Relaxed structures from a DFT study of interstitial O near the interface of amorphous HfO2 on amorphous InGaZnO4

They can include metastable forms and reference structures, such as a clean host or a free molecule. Learned potentials proposed many of the starting structures, and made any amorphous part.

A periodic cell (Ga20Hf40In20O161Zn20, charge -2), relaxed in r2SCAN:
261
Lattice="11 0 0 0 11 0 0 0 26.3517" pbc="T T T"
O 6.058 8.482 0.126
In 1.704 9.388 0.289
O 4.229 5.821 0.421
O 5.158 0.158 0.463
O 3.442 8.364 0.635
Ga 0.797 4.325 0.758
In 9.593 2.072 0.858
Zn 5.063 2.058 1.026
O 8.401 3.708 1.036
O 10.444 5.66 1.013
O 0.208 8.022 1.12
O 7.698 9.881 1.511
O 6.903 5.609 1.655
Zn 6.944 7.569 1.659
In 4.783 9.643 1.825
O 0.64 10.39 1.837
In 9.681 9.437 1.891
Zn 7.212 0.704 2.011
In 1.745 1.141 2.005
O 0.486 2.908 2.044
Ga 8.765 5.263 1.997
O 1.824 5.372 2.03
O 3.49 2.237 2.227
In 3.611 6.673 2.23
O 8.787 7.37 2.297
Ga 0.628 6.808 2.495
O 6.297 2.383 2.558
Zn 6.033 4.27 2.709
O 9.092 1.142 2.764
O 5.298 7.857 2.825
O 3.147 10.542 2.811
Zn 2.873 3.876 2.95
O 2.014 7.941 3.02
O 5.821 10.87 3.383
O 4.445 4.956 3.477
O 9.041 4.273 3.559
Ga 1.593 9.671 3.591
Zn 4.255 1.039 3.683
Zn 8.024 2.628 3.752
O 10.266 9.368 3.945
In 0.043 4.122 4.023
O 10.803 6.271 4.019
O 1.182 0.602 4.107
In 9.122 7.556 4.512
In 10.133 0.478 4.599
O 1.994 4.007 4.679
O 7.501 6.168 4.69
In 5.736 7.314 4.81
Ga 6.84 10.453 4.83
O 3.631 6.863 4.989
O 7.3 8.74 4.969
O 6.741 3.239 5.163
O 8.155 0.707 5.306
O 10.439 2.576 5.298
O 3.703 1.71 5.414
O 2.011 9.443 5.457
In 3.647 4.842 5.598
Ga 7.202 4.837 5.882
In 1.964 0.665 6.103
Zn 5.388 2.173 6.092
Ga 2.946 8.037 6.17
O 5.941 0.11 6.339
O 5.55 5.552 6.409
O 10.931 10.782 6.521
O 9.822 7.603 6.558
O 4.728 8.48 6.744
Zn 0.324 8.838 6.744
Ga 10.647 3.072 7.021
Ga 7.71 1.016 7.108
O 8.29 4.93 7.404
O 0.03 4.81 7.478
O 1.784 7.482 7.468
Ga 4.848 10.169 7.469
O 3.206 4.49 7.634
Ga 9.701 6.141 7.602
O 0.986 1.922 7.713
Zn 5.532 6.955 7.74
O 3.108 10.734 7.714
O 6.412 2.236 7.767
O 9.167 2.207 7.806
Zn 1.701 5.646 8.112
O 8.417 10.665 8.162
In 10.38 0.427 8.466
O 7.176 7.269 8.697
In 7.765 3.499 8.914
O 0.567 9.586 8.879
O 5.702 10.396 9.066
Zn 2.051 2.289 9.209
Ga 4.174 4.545 9.272
O 4.485 6.454 9.281
In 7.535 9.189 9.255
Ga 2.358 10.008 9.262
Zn 5.507 1.39 9.448
O 10.229 6.705 9.356
O 3.943 2.683 9.595
O 6.077 4.493 10.023
O 3.612 8.905 10.018
Ga 10.874 8.36 10.081
O 2.392 5.395 10.154
O 2.193 0.466 10.329
O 7.173 1.984 10.293
O 10.091 0.973 10.448
O 9.001 3.986 10.588
In 6.315 6.595 10.562
Ga 3.135 7.143 10.555
O 9.247 9.064 10.618
Ga 9.627 5.7 10.79
O 1.341 2.751 10.99
O 1.369 7.896 11.075
O 6.47 8.759 11.095
Ga 4.909 9.842 11.089
In 8.289 0.632 11.338
O 5.097 0.663 11.334
Zn 0.663 0.629 11.56
In 3.425 1.83 11.598
O 8.174 6.439 11.632
Zn 6.769 3.338 11.701
Ga 1.714 4.409 11.669
O 10.996 5.208 11.911
O 4.538 6.748 11.899
O 3.505 3.901 12.174
In 9.872 3.204 12.408
O 0.29 9.949 12.54
In 8.563 8.449 12.557
O 4.222 9.412 12.776
O 7.946 2.155 12.877
Ga 4.473 5.222 12.89
Ga 1.059 8.324 12.954
O 8.008 10.492 13.004
O 6.192 4.517 13.138
O 10.804 1.561 13.21
O 2.676 1.007 13.344
O 2.014 6.689 13.433
O 10.386 7.491 13.361
Zn 5.511 8.243 13.467
O 1.202 3.929 13.596
Zn 7.767 5.777 13.692
O 7.207 7.611 13.848
Zn 10.325 10.713 13.948
O 9.401 4.584 13.961
Hf 0.221 5.723 14.118
Zn 3.3 10.313 14.166
Hf 1.46 2.132 14.456
Hf 7.431 0.948 14.591
O 4.27 5.514 14.72
O 1.859 8.855 14.723
O 5.666 2.243 15.059
Hf 2.993 7.134 15.255
O 4.714 8.218 15.313
O 8.991 10.858 15.338
Hf 5.675 4.22 15.395
O 0.712 0.309 15.491
O 7.356 5.173 15.633
O 8.452 2.337 15.665
O 6.112 10.821 15.721
O 2.912 2.62 15.842
O 1.655 5.654 15.809
O 0.111 2.787 15.904
O 10.201 6 15.898
O 3.379 10.728 16.067
Hf 9.201 4.244 16.161
Hf 10.023 1.144 16.52
Hf 4.552 1.257 16.536
Hf 1.321 9.729 16.711
Hf 5.855 9.03 16.766
O 7.521 8.015 16.889
O 2.414 7.847 17.12
O 10.819 8.24 17.098
O 5.406 4.266 17.332
Hf 0.614 6.399 17.436
Hf 1.789 3.337 17.473
O 10.904 4.322 17.628
O 10.504 10.58 17.758
O 8.308 4.593 17.912
O 5.101 7.399 17.898
O 5.889 1.469 18.041
Hf 6.742 6.086 18.138
Hf 9.044 8.717 18.097
O 9.321 1.946 18.214
O 3.497 2.27 18.264
O 2.259 10.252 18.346
O 2.126 5.127 18.541
O 5.122 9.919 18.51
O 7.959 10.363 18.502
O 1.046 1.948 18.614
Hf 3.556 8.493 19.014
Hf 5.25 3.213 19.177
Hf 9.825 3.731 19.249
O 8.123 7.167 19.171
O 10.598 6.136 19.278
Hf 9.698 0.366 19.581
Hf 6.333 0.238 19.737
Hf 2.577 0.836 19.692
O 5.839 5.295 19.689
O 1.679 7.753 19.666
O 9.981 8.957 19.923
O 6.892 2.55 20.173
O 4.594 1.274 20.365
Hf 1.386 5.739 20.366
O 8.626 4.745 20.462
O 0.537 0.132 20.575
O 9.767 2.137 20.598
O 4.272 7.586 20.647
O 3.035 9.923 20.595
O 0.392 4.028 20.701
O 4.168 3.824 20.792
O 8.139 0.121 20.88
Hf 9.266 6.636 20.88
Hf 0.795 9.103 21.013
O 2.262 1.984 21.378
O 6.01 9.893 21.42
Hf 4.677 5.72 21.614
O 0.164 6.998 21.711
Hf 7.605 3.562 21.775
O 7.922 7.755 21.845
Hf 0.332 2.202 21.87
O 2.552 5.921 21.968
Hf 4.132 2.341 22.328
O 6.518 5.188 22.285
Hf 4.2 9.22 22.259
Hf 7.919 9.688 22.338
O 10.132 9.488 22.527
O 2.088 8.69 22.569
O 4.051 0.232 22.821
O 6.227 2.354 22.809
O 8.975 5.56 22.764
O 9.06 2.669 22.972
O 5.101 7.365 23.071
O 4.181 4.278 23.232
O 0.624 0.79 23.422
Hf 1.533 6.973 23.44
O 0.565 3.411 23.459
Hf 7.245 6.652 23.611
O 8.57 0.029 23.918
O 7.259 8.726 24.081
Hf 9.77 4.354 24.186
O 3.263 2.111 24.285
Hf 10.466 10.352 24.334
Hf 7.495 1.81 24.352
O 6.141 0.263 24.527
O 3.987 9.277 24.463
O 0.103 6.01 24.567
O 2.96 6.386 24.648
O 7.917 3.754 24.768
Hf 4.133 0.242 24.865
O 0.65 8.616 24.881
Hf 1.225 2.071 24.978
O 5.898 5.882 24.965
Hf 3.953 4.409 25.225
O 8.536 6.371 25.235
Hf 4.59 7.442 25.35
O 10.703 3.369 25.816
O 9.313 9.217 25.845
Hf 7.307 9.999 25.764
O 10.785 0.796 25.858
O 5.407 3.194 25.904
Hf 10.181 7.24 25.869
O 2.366 0.4 26.079
O 2.214 3.677 26.058
O 7.887 1.071 26.28
Zn 6.926 4.576 26.256

A periodic cell (Ga20Hf40In20O161Zn20, charge -2), relaxed in r2SCAN:
261
Lattice="11 0 0 0 11 0 0 0 26.3517" pbc="T T T"
O 7.883 1.004 0.032
O 6.071 8.36 0.02
In 1.789 9.238 0.177
O 5.182 0.069 0.417
O 4.412 5.657 0.39
Ga 0.867 4.272 0.738
O 10.333 5.412 0.748
O 3.516 8.226 0.654
In 9.501 2.148 0.895
Zn 5.202 1.993 1.03
O 0.456 7.756 0.987
Zn 6.992 7.404 1.475
O 7.523 9.779 1.533
O 8.916 7.406 1.595
O 7.174 5.361 1.718
In 4.981 9.536 1.796
In 9.667 9.588 1.791
O 0.779 10.152 1.781
In 1.843 0.966 1.891
O 1.867 5.359 1.919
Zn 7.311 0.617 2.113
O 0.811 2.844 2.071
Ga 9.021 5.46 2.116
O 3.613 2.119 2.213
In 3.687 6.553 2.17
O 6.654 2.419 2.304
Ga 0.738 6.749 2.481
O 9.342 0.719 2.551
O 9.24 3.584 2.603
O 5.444 7.695 2.736
O 3.309 10.374 2.759
Zn 2.8 3.725 2.926
Zn 6.141 4.165 2.955
O 2.07 7.763 3.171
O 4.426 4.855 3.393
O 5.857 10.894 3.42
O 10.373 6.014 3.496
Ga 1.814 9.552 3.586
Zn 4.192 0.902 3.722
O 10.158 9.209 3.84
O 1.293 0.368 3.987
Zn 8.118 2.61 3.992
In 10.965 3.849 3.955
O 7.698 6.106 4.424
In 10.221 0.283 4.531
O 1.92 4.282 4.578
In 9.165 7.585 4.633
In 5.865 7.231 4.748
O 6.55 3.397 4.945
Ga 6.872 10.456 4.852
O 3.779 6.877 4.984
O 7.337 8.731 5.013
O 8.192 0.816 5.189
O 0.076 2.182 5.28
O 3.651 1.778 5.356
O 9.227 3.909 5.386
In 3.728 4.851 5.494
O 2.072 9.365 5.472
Ga 7.535 4.798 5.797
In 1.833 0.844 6.061
Zn 5.331 2.268 6.056
Ga 3.063 8.013 6.192
O 5.97 0.174 6.315
O 5.798 5.638 6.255
O 9.995 7.501 6.536
O 10.923 10.681 6.472
Ga 10.443 3.133 6.764
O 4.791 8.536 6.775
Zn 0.473 8.804 6.792
Ga 7.673 1.066 7.073
O 3.348 4.522 7.53
O 0.045 4.736 7.532
O 1.883 7.428 7.474
Ga 4.829 10.237 7.452
O 8.203 5.108 7.581
O 9.106 2.223 7.727
O 6.388 2.339 7.686
Ga 9.773 6.092 7.66
Zn 5.631 6.939 7.674
O 3.09 10.832 7.665
O 0.877 1.929 7.756
Zn 1.745 5.562 8.009
O 8.408 10.671 8.045
In 10.366 0.465 8.397
O 7.169 7.39 8.729
In 7.754 3.545 8.909
O 0.583 9.603 8.856
O 5.686 10.512 9.044
Zn 1.959 2.321 9.218
Ga 4.189 4.585 9.249
O 4.505 6.498 9.214
Ga 2.364 10.095 9.219
In 7.511 9.303 9.268
Zn 5.452 1.474 9.441
O 10.241 6.732 9.383
O 3.88 2.736 9.586
O 6.052 4.535 10.044
O 3.607 8.971 9.983
O 2.41 5.414 10.1
Ga 10.881 8.398 10.078
O 2.167 0.505 10.346
O 7.146 2.021 10.254
O 10.056 0.972 10.401
In 6.298 6.67 10.536
Ga 3.131 7.19 10.468
O 8.944 4.023 10.647
O 9.247 9.1 10.607
Ga 9.594 5.742 10.805
O 1.296 2.797 11.016
O 1.376 7.924 11.074
O 6.452 8.861 11.11
Ga 4.871 9.913 11.093
O 5.059 0.733 11.342
In 8.271 0.709 11.347
Zn 0.61 0.639 11.542
In 3.378 1.888 11.605
Ga 1.694 4.471 11.637
O 8.142 6.492 11.636
Zn 6.793 3.423 11.687
O 10.985 5.263 11.912
O 4.516 6.796 11.853
O 3.452 3.961 12.205
In 9.883 3.262 12.44
In 8.549 8.498 12.54
O 0.274 9.982 12.563
O 4.183 9.457 12.773
O 7.914 2.213 12.886
Ga 4.455 5.285 12.87
Ga 1.045 8.353 12.948
O 8.056 10.556 13.021
O 6.173 4.579 13.147
O 10.759 1.575 13.208
O 2.648 1.06 13.363
O 10.366 7.527 13.361
O 1.991 6.722 13.451
Zn 5.491 8.305 13.457
O 1.12 3.95 13.616
Zn 7.739 5.845 13.708
O 7.188 7.682 13.85
Zn 10.251 10.743 13.943
O 9.362 4.641 13.979
Hf 0.199 5.765 14.132
Zn 3.261 10.355 14.163
Hf 1.406 2.155 14.469
Hf 7.405 1.004 14.608
O 4.247 5.564 14.71
O 1.831 8.888 14.74
O 5.638 2.289 15.048
Hf 2.972 7.169 15.264
O 4.687 8.262 15.307
Hf 5.653 4.269 15.378
O 8.951 10.906 15.38
O 0.657 0.345 15.519
O 8.41 2.382 15.716
O 7.323 5.24 15.673
O 6.08 10.863 15.713
O 1.631 5.691 15.831
O 2.859 2.658 15.851
O 0.062 2.814 15.937
O 10.18 6.046 15.917
O 3.344 10.772 16.066
Hf 9.179 4.292 16.18
Hf 4.514 1.305 16.52
Hf 9.98 1.175 16.57
Hf 1.287 9.765 16.713
Hf 5.825 9.068 16.762
O 7.5 8.071 16.91
O 2.389 7.883 17.136
O 10.791 8.284 17.122
O 5.361 4.267 17.312
Hf 1.756 3.38 17.488
Hf 0.589 6.439 17.455
O 10.874 4.363 17.649
O 10.471 10.626 17.808
O 8.291 4.617 17.936
O 5.075 7.418 17.882
O 5.842 1.48 18.035
Hf 6.733 6.12 18.124
Hf 9.023 8.769 18.128
O 9.31 1.98 18.307
O 3.457 2.293 18.266
O 2.236 10.288 18.345
O 5.091 9.926 18.519
O 7.938 10.415 18.542
O 2.1 5.17 18.556
O 1.008 2.012 18.665
Hf 3.525 8.513 19.003
Hf 5.221 3.228 19.153
O 8.107 7.191 19.18
Hf 9.817 3.768 19.289
O 10.567 6.156 19.308
Hf 9.663 0.415 19.652
Hf 2.541 0.856 19.685
O 5.811 5.308 19.661
O 1.636 7.788 19.675
Hf 6.3 0.254 19.752
O 9.96 9.004 19.946
O 6.832 2.516 20.182
O 4.547 1.272 20.367
Hf 1.369 5.791 20.385
O 8.589 4.761 20.48
O 0.516 0.18 20.596
O 4.237 7.589 20.636
O 2.988 9.93 20.602
O 0.399 4.057 20.708
O 9.675 2.212 20.78
O 4.144 3.831 20.771
O 8.094 0.171 20.916
Hf 9.239 6.641 20.903
Hf 0.765 9.137 21.046
O 2.258 2.011 21.384
O 5.978 9.903 21.428
Hf 4.647 5.715 21.58
O 0.129 7.021 21.742
Hf 7.569 3.538 21.77
O 7.913 7.797 21.841
Hf 0.371 2.271 21.892
O 2.523 5.943 21.992
O 6.492 5.189 22.243
Hf 4.16 9.213 22.245
Hf 4.128 2.326 22.309
Hf 7.906 9.754 22.381
O 10.079 9.55 22.529
O 2.059 8.68 22.587
O 4.019 0.209 22.819
O 8.932 5.541 22.811
O 6.161 2.422 22.872
O 5.08 7.371 23.071
O 4.133 4.278 23.189
O 8.709 2.883 23.317
O 0.594 0.807 23.424
O 0.416 3.409 23.525
Hf 7.252 6.678 23.543
Hf 1.468 6.968 23.489
O 8.514 0.086 23.987
O 7.301 8.724 24.093
O 3.275 2.108 24.275
Hf 9.67 4.44 24.439
Hf 10.401 10.396 24.37
O 6.122 0.273 24.517
O 3.94 9.244 24.49
Hf 7.302 1.972 24.592
O 0.032 6.04 24.606
O 2.918 6.322 24.693
O 5.886 5.79 24.844
Hf 4.123 0.224 24.857
O 0.577 8.625 24.852
Hf 1.199 2.015 24.995
Hf 3.975 4.301 25.159
O 8.464 6.241 25.195
Hf 4.576 7.374 25.284
O 5.541 3.018 25.726
O 8.216 3.56 25.683
Hf 7.254 10.012 25.768
O 10.809 0.74 25.909
O 10.75 3.231 25.912
O 9.298 9.281 25.921
O 2.247 3.641 25.999
Hf 10.06 7.261 25.983
O 2.386 0.363 26.079
Zn 6.774 4.766 26.267

A periodic cell (Ga20Hf40In20O161Zn20), relaxed in r2SCAN:
261
Lattice="11 0 0 0 11 0 0 0 26.3517" pbc="T T T"
O 7.825 0.954 0.069
O 6.044 8.368 0.129
In 1.677 9.279 0.197
O 4.337 5.706 0.437
O 5.155 0.046 0.464
Ga 0.915 4.303 0.737
O 3.407 8.257 0.664
In 9.489 2.104 0.898
O 10.409 5.56 0.932
Zn 5.245 1.992 0.986
O 0.135 7.949 1.004
O 7.631 9.727 1.544
Zn 6.958 7.462 1.623
O 7.162 5.382 1.708
In 4.802 9.535 1.827
In 9.689 9.502 1.83
O 0.724 10.265 1.827
In 1.879 1.002 1.928
O 0.793 2.822 2.018
O 1.848 5.332 2.01
Zn 7.257 0.545 2.091
O 3.668 2.109 2.198
Ga 8.98 5.465 2.24
In 3.6 6.579 2.232
O 8.772 7.413 2.315
O 6.614 2.381 2.368
Ga 0.575 6.726 2.362
O 9.241 0.824 2.646
O 9.222 3.622 2.661
O 5.332 7.72 2.793
Zn 2.939 3.717 2.925
Zn 6.16 4.171 2.898
O 3.174 10.402 2.856
O 1.9 7.789 3.068
O 5.832 10.815 3.403
O 4.486 4.848 3.478
O 10.448 5.911 3.641
Ga 1.56 9.563 3.568
Zn 4.223 0.898 3.719
In 0.098 3.837 3.8
Zn 8.127 2.437 3.855
O 10.331 9.27 3.913
O 1.204 0.589 4.091
O 7.649 5.972 4.549
In 9.127 7.571 4.515
In 10.174 0.359 4.585
O 1.987 3.953 4.619
In 5.779 7.172 4.764
O 3.649 6.813 4.933
Ga 6.828 10.356 4.852
O 6.753 3.249 5.048
O 7.293 8.632 4.992
O 8.154 0.666 5.228
O 10.192 2.619 5.203
O 3.728 1.686 5.399
O 2.025 9.394 5.431
In 3.628 4.801 5.564
Ga 7.243 4.794 5.901
In 1.999 0.597 6.082
Zn 5.41 2.142 6.075
Ga 2.981 7.991 6.131
O 5.966 0.068 6.338
O 5.616 5.592 6.33
O 9.908 7.503 6.479
O 10.941 10.732 6.494
O 4.743 8.45 6.713
Zn 0.376 8.787 6.766
Ga 10.629 3.042 6.943
Ga 7.725 0.969 7.085
O 0.059 4.753 7.446
O 8.317 4.886 7.405
O 1.814 7.419 7.416
Ga 4.859 10.123 7.475
O 0.989 1.908 7.614
O 3.267 4.488 7.594
Ga 9.748 6.087 7.591
O 6.45 2.234 7.713
Zn 5.542 6.95 7.74
O 3.119 10.696 7.699
O 9.179 2.16 7.767
Zn 1.726 5.6 8.109
O 8.443 10.587 8.073
In 10.387 0.384 8.442
O 7.185 7.264 8.695
O 0.577 9.526 8.834
In 7.795 3.451 8.931
O 5.725 10.394 9.053
Zn 2.016 2.266 9.166
Ga 4.191 4.52 9.275
O 4.506 6.423 9.276
O 10.245 6.666 9.334
In 7.55 9.185 9.268
Ga 2.357 9.982 9.255
Zn 5.5 1.383 9.446
O 3.929 2.664 9.553
O 6.094 4.462 10.029
O 3.627 8.884 9.987
O 2.385 5.391 10.128
Ga 10.884 8.326 10.072
O 2.146 0.455 10.286
O 7.174 1.947 10.291
O 10.093 0.924 10.409
O 8.997 3.962 10.61
In 6.328 6.582 10.563
Ga 3.143 7.13 10.551
O 9.264 9.032 10.61
Ga 9.62 5.685 10.786
O 1.351 2.751 10.956
O 1.378 7.901 11.079
O 6.478 8.768 11.101
Ga 4.905 9.837 11.079
O 5.054 0.661 11.309
In 8.319 0.648 11.376
Zn 0.644 0.609 11.565
In 3.387 1.832 11.572
O 8.178 6.434 11.629
Zn 6.775 3.348 11.709
Ga 1.699 4.406 11.658
O 10.982 5.207 11.921
O 4.543 6.734 11.893
O 3.5 3.909 12.149
In 9.856 3.242 12.477
In 8.577 8.443 12.56
O 0.272 9.954 12.578
O 4.2 9.398 12.751
O 7.929 2.17 12.905
Ga 4.476 5.209 12.896
Ga 1.046 8.327 12.966
O 8.111 10.506 13.052
O 10.774 1.56 13.201
O 6.209 4.535 13.17
O 2.643 1.014 13.328
O 1.998 6.686 13.446
O 10.382 7.482 13.38
Zn 5.497 8.226 13.434
O 1.173 3.922 13.594
Zn 7.776 5.801 13.746
O 7.2 7.62 13.839
O 9.38 4.606 14.026
Zn 10.256 10.725 13.963
Zn 3.286 10.315 14.132
Hf 0.215 5.726 14.151
Hf 1.431 2.122 14.463
Hf 7.443 0.995 14.649
O 4.259 5.506 14.724
O 1.854 8.861 14.728
O 5.673 2.286 15.075
Hf 2.991 7.131 15.252
O 4.71 8.208 15.282
Hf 5.692 4.258 15.413
O 8.986 10.912 15.428
O 0.68 0.34 15.53
O 7.355 5.239 15.749
O 6.087 10.852 15.693
O 8.439 2.382 15.76
O 2.885 2.626 15.833
O 1.647 5.658 15.838
O 0.097 2.827 15.925
O 10.203 6.027 15.946
O 3.364 10.729 16.036
Hf 9.209 4.281 16.257
Hf 4.52 1.279 16.5
Hf 10.031 1.19 16.609
Hf 5.836 9.056 16.719
Hf 1.342 9.751 16.693
O 7.557 8.174 16.838
O 2.441 7.862 17.118
O 10.845 8.288 17.106
O 5.38 4.307 17.347
Hf 1.774 3.373 17.467
Hf 0.629 6.435 17.468
O 10.896 4.342 17.682
O 10.485 10.623 17.85
O 5.133 7.403 17.886
O 5.843 1.478 18.005
O 8.327 4.624 18.043
Hf 6.747 6.096 18.142
Hf 9.061 8.822 18.059
O 9.377 2.042 18.338
O 3.478 2.304 18.252
O 2.282 10.268 18.334
O 2.141 5.158 18.546
O 5.118 9.92 18.488
O 1.053 1.952 18.598
O 7.993 10.461 18.561
Hf 3.575 8.491 18.986
Hf 5.215 3.22 19.14
O 8.157 7.214 19.091
O 10.61 6.103 19.322
Hf 9.843 3.873 19.379
O 1.684 7.77 19.626
Hf 6.301 0.258 19.714
Hf 9.65 0.484 19.656
Hf 2.561 0.854 19.652
O 5.913 5.28 19.726
O 9.998 8.85 19.948
O 6.865 2.514 20.098
O 4.566 1.284 20.348
Hf 1.426 5.771 20.384
O 0.516 0.192 20.578
O 4.271 7.573 20.635
O 2.988 9.915 20.596
O 0.505 4.013 20.718
O 9.669 2.257 20.825
O 4.213 3.836 20.807
O 8.749 4.889 20.75
Hf 9.29 6.912 20.834
O 8.075 0.21 20.911
Hf 0.853 9.132 21
O 2.295 1.992 21.369
O 5.947 9.951 21.393
Hf 4.713 5.729 21.627
Hf 7.497 3.545 21.689
O 0.238 7.055 21.687
O 7.753 7.862 21.739
Hf 0.409 2.224 21.878
O 2.58 5.931 22.001
Hf 4.176 9.213 22.244
Hf 4.139 2.317 22.32
O 6.604 5.238 22.333
Hf 7.849 9.797 22.35
O 10.027 9.66 22.458
O 2.093 8.678 22.581
O 4.018 0.201 22.826
O 6.179 2.381 22.835
O 9.187 6.024 22.973
O 5.091 7.368 23.076
O 4.2 4.276 23.226
O 8.63 3.131 23.31
O 0.645 0.769 23.438
O 0.381 3.329 23.546
Hf 1.501 6.957 23.464
Hf 7.238 6.814 23.58
O 9.399 7.342 23.608
O 8.492 0.187 23.959
O 7.115 8.84 24.072
O 3.266 2.091 24.283
Hf 10.361 10.399 24.312
Hf 9.735 4.33 24.542
O 3.948 9.24 24.498
O 6.081 0.324 24.571
Hf 7.298 1.961 24.585
O 0.194 5.879 24.713
O 2.955 6.329 24.674
O 0.596 8.615 24.813
Hf 4.097 0.21 24.86
O 5.915 5.879 24.918
Hf 1.216 1.994 25.013
Hf 4.006 4.347 25.194
Hf 4.559 7.405 25.337
O 8.467 5.981 25.378
O 5.594 3.069 25.728
Hf 10.058 7.216 25.735
O 8.312 3.392 25.789
O 9.221 9.203 25.81
Hf 7.218 10.007 25.802
O 10.748 0.759 25.882
O 10.791 3.273 25.973
O 2.284 3.64 26.012
O 2.355 0.362 26.106
Zn 6.916 4.787 26.229
